First-principles data

r2SCAN+rVV10 gives an isolated GeO₂(001) slab of 6 cation planes built from the α-PbO₂-like Pbcn phase (indexed on a 4.3 × 5.3 × 4.8 Å cell, bare) (remark: not checked against measurements) an average bond length d_avg of surface O coordinated to 2 metal atoms of 1.80 Å and a Bader partial charge averaged over surface oxygen atoms bridging 2 cations of -1.22 e. HISS gives a Ge dangling bond (backed by two Ge and one Si) near the interface of SiO2 on relaxed Si0.25Ge0.75(001) (0.5 Å into the Si0.25Ge0.75 from interface 2) (remark: one site in one model; the same calculation in HSE06 failed its lab check on Si and SiC) a U_eff = E(q+1) + E(q−1) − 2E(q) at q = 0 of 0.95 eV. DFT-r2SCAN predicts that a Zn atom (bonded to 4 O at 1.90 to 2.10 Å) in a-InZnO (In:Zn = 1:3) (defect-free, quenched sample 3) (remark: such values missed their lab check; a learned potential made the glass; the sign means little, as η is near 1) has a ⁶⁷Zn quadrupole coupling constant (C_Q) of -18.3 MHz and a η (EFG) of 0.98. B2GP-PLYP-D3(BJ)//ωB97X-D3(BJ) predicts that the gas-phase dissociative ionization e⁻ + ZrCl4(py) → ZrCl4 + pyridine⁺ + 2 e⁻ (py: pyridine) (remark: not checked against measurements) has a thermodynamic threshold energy at 0 K of 10.20 eV. optB88-vdW//rev-vdW-DF2 gives the dissociation of adsorbed CHCHC into adsorbed CCHC and H on Rh(211) (remark: the same calculation in rev-vdW-DF2 missed its lab check) an E_TS − E_IS, with the adsorbed reactant as initial state of 1.09 eV. r2SCAN+rVV10 gives a C atom (bonded to 3 H and N) of gaseous methylamine (MeNH2) (isolated molecule) a d_min(C–H) of 1.09 Å, a longest C-H bond distance of 1.10 Å and a length of the C–N bond of 1.46 Å. r2SCAN (VASP) predicts that Se substituting for Si at the (0001) triple Shockley-type stacking fault, (5,3) in Zhdanov notation, in SiC (silicon carbide) (space group No. 186) (4H polytype, Zhdanov numbers counted towards the Si face, charge 0) has a relaxation volume at a bulk-like site far from the fault plane of 8.8 Å³. r2SCAN molecular dynamics gives one impact of a neutral 35 eV Ar atom on Si(100)-(2×1), with one F on each dimer atom (incident along the normal, on a line that passes 1.31 Å from Si 2.5 Å below the top and 0.63 Å from Si 3.9 Å below the top, slab at 0 K) (remark: not checked against measurements; one trajectory, not a mean) a relaxed depth of the Ar that stays (below the host's highest atom, negative above it) of 2.5 Å, a distance from the Ar that stays to the nearest Si atom (after relaxing) of 2.57 Å, a number of the slab's bonds left broken (between the atoms that remain, after relaxing) of 3 and a number of new bonds in the slab (between the atoms that remain, after relaxing) of 2. RPBE on r2SCAN geometries predicts that Se on Ag's site at the top of the slip by 1/6[11-2] on (111) in Ag (space group Fm-3m) (remark: not checked against measurements) has an E_seg at the site nearest the fault plane, negative for binding of -0.067 eV. rev-vdW-DF2 gives an adlayer of atomic Ru on Ru/Si-terminated CsCl-type RuSi(110) (0.97 nm² cell) (remark: not checked against measurements; the surface itself rearranges; lies above a mixture of thinner and denser layers in rev-vdW-DF2; the program warned about an electronic state) an integral formation energy per adsorbate at 10.3 nm⁻², Ru(s) reference of 1.07 eV. rev-vdW-DF2 with spin-orbit coupling predicts that the AbbA BccB stacking configuration of a parallel InSe bilayer (at +1% biaxial strain, sites lettered from the bottom, anions in capitals) (remark: not checked against measurements) has an average electrostatic potential at the top-layer atoms relative to the bottom-layer atoms of -5.0 mV. ωB97M-V//ωB97X-D3(BJ) predicts that the gas-phase dissociative ionization e⁻ + TaF(NH2) → Ta(NH2)⁺ + F + 2 e⁻ (remark: not checked against measurements; a ground state's spin is unsure) has a thermodynamic threshold energy at 0 K of 13.55 eV. r2SCAN+rVV10 predicts that antipolar orthorhombic (Pbca) ZrO2 with Ce on 12.5% of the cation sites (stress-free, one quasi-random Zr28Ce4O64 cell) has an effective number of nearest neighbors of Ce of 6.8, a mean bond length of cerium atoms of 2.269 Å, an effective number of nearest neighbors of Zr of 6.8, a mean bond length of zirconium atoms of 2.154 Å, an effective number of nearest neighbors of O of 3.4 and a mean bond length of oxygen atoms of 2.163 Å. RPBE on rescaled r2SCAN geometries gives a freestanding 0.72 nm (110) film of Al₃Sc (scandium trialuminide) (space group No. 221) (5 atomic layers, both faces Al-terminated, with 4.2 Cl atoms/nm² adsorbed in an ordered layer on the top face, 300 K, current along [001]) (remark: not checked against measurements) a width-normalized ballistic conductance of 5.99 G₀/nm, a ballistic conductance normalised to cross-sectional area of 0.635 ×10¹⁵ S/m², a ballistic conductance per area normalized to the bulk value of 1.11, a conductivity relative to bulk at the same constant relaxation time of 0.814 and a fraction of the adsorbate-free film's ballistic conductance along the same lattice direction of 0.819. r2SCAN-D4//ωB97X-D3(BJ) gives cleavage of the CHCl₂–Cl bond in gas-phase CHCl₃ (remark: not checked against measurements) a bond dissociation energy at 0 K of 2.97 eV. ωB97X-D3(BJ) predicts that the bimolecular oxidative-addition reaction between Pt(CH₃)₂(CO)(g) and HCl(g) producing PtH(CH₃)₂Cl(CO)(g) (remark: a species has a lower, rearranged form) has an entropy of reaction at 298 K and 1 bar of -141.4 J/(mol K) and a ΣZPE(products) − ΣZPE(reactants) of 11.6 kJ mol⁻¹. DFT-r2SCAN predicts that an O atom (bonded to 2 Ga and 1 Zn; to 3 Ga without the defect; 2.59 Å from the defect) at an O vacancy holding one H (charge -1; as H on metal; the missing O was bonded to 3 Ga; nearest metals In at 1.6 Å, Zn at 1.7 Å, In at 2.6 Å, Ga at 2.7 Å and Zn at 3.9 Å) in amorphous In-Ga-Zn oxide (In:Ga:Zn = 1:2:1) (remark: such values missed their lab check; a learned potential made the glass; metals trap two of the electrons, and in HSE06 such forms are almost never as stable as charge +1) has a nuclear quadrupole coupling constant C_Q of ¹⁷O of 4.71 MHz and a η (EFG) of 0.36. transition-state theory on r2SCAN+rVV10 gives the reaction O-H* + HfCp2Cl2 → O-Hf(C5H5)Cl2* + CpH (HfCp2Cl2 = dichlorobis(cyclopentadienyl)hafnium) on hydroxylated m-ZrO₂(-111), bridging OH coverage 4.5 nm⁻² (1.33 nm² cell, gas at 10 Pa) (remark: this method missed its lab check on sticking probabilities; a higher saddle may lie on the way; a lower path may exist; includes a rearrangement of the surface; other bonds change too; with estimated vibrations) a log10(r_net / s⁻¹) per site at 150 °C, competing reactions neglected of -0.7, a log10(r_net / s⁻¹) per site at 250 °C, competing reactions neglected of 1.6, a log10(r_net / s⁻¹) per site at 350 °C, competing reactions neglected of 1.5 and a log10(r_net / s⁻¹) per site at 450 °C, competing reactions neglected of 1.0. a collision-limit estimate on ωB97M(2)//PBE0-D3(BJ) predicts that the gas-phase reaction PMe2(vinyl) → PMe2 + vinyl (remark: not checked against measurements) has a log10 of the upper-bound first-order rate constant (s⁻¹) in the high-pressure limit at 200 °C of -19.7, a log10 of the upper-bound first-order rate constant (s⁻¹) in the high-pressure limit at 300 °C of -12.9 and a log10 of the upper-bound first-order rate constant (s⁻¹) in the high-pressure limit at 400 °C of -8.2. HSE06 on r2SCAN geometries predicts that an In atom (bonded to 6 O; 2.80 Å from the defect) at interstitial H (charge +1; as a hydroxyl; nearest metals In at 2.5 Å, In at 2.7 Å, In at 2.8 Å, In at 2.8 Å and In at 2.9 Å) in a-InZnO (In:Zn = 5:1) (remark: such values missed their lab check, which had only other elements; a learned potential made the glass) has a C_Q (e²qQ/h) of ¹¹⁵In of 209 MHz. r2SCAN+rVV10//rev-vdW-DF2 predicts that the reaction Al(N(CH3)2)2(Cp)* → Al(N(CH3)2)(Cp)* + N(CH3)2* on Al-terminated Al3Ta(110) (remark: this method puts whole depositions too far uphill) has a reaction energy relative to isolated adsorbed species, without coadsorbate interactions of -0.01 eV. DFT-HSE06 predicts that the point defect C(Si) in beta-silicon nitride (charge -1, spin 1/2, about C1 symmetry, nucleus: N with 2 Si at 1.62 to 1.63 Å, 2.43 Å from the atom with the most spin) (remark: this charge is never the stable one) has a smallest-magnitude principal value of the ¹⁴N hyperfine tensor of 19.2 MHz, a ¹⁴N principal hyperfine coupling constant (middle by magnitude) of 19.3 MHz, a principal ¹⁴N hyperfine coupling constant of largest magnitude of 24.7 MHz and a core-polarization contribution to the ¹⁴N isotropic hyperfine coupling constant of -1.18 MHz. r2SCAN molecular dynamics gives one impact of a neutral 25 eV Cl atom on bare (110) face of W (incident along the normal, on a line that passes 0.87 Å from W at the top and 0.84 Å from W 2.1 Å below the top, slab at 0 K) (remark: one trajectory, not a mean) a kinetic energy of the retained atoms at the end of the 315 fs run of 3.16 eV, a change in potential energy ΔU at the end of the trajectory, t = 315 fs of 4.45 eV and a time-integrated power lost through damping to the surrounding solid at the end of the 315 fs trajectory of 3.12 eV. RPBE//r2SCAN+rVV10 gives the etch step HCl(g) → Cl (on 1 Al) + H (on 1 N) (HCl splitting its H-Cl bond, starting over Al and N) on clean AlN(10-10) surface (0.93 nm² cell) (remark: not checked against measurements) a ΔE (separated reactants → product) of -2.65 eV and an energy of the same dissociation (from the separated reactants to its lowest product found, which may be bonded otherwise than in the equation) of -2.86 eV.